- hexagonal TiNbAlC [P6$_{3}$mc, #186]: SCAN+rVV10 density of states within about 0.2 eV of the Fermi level 0.337 states/eV per atom, energy relative to the P-6m2 structure 1.17 meV/atom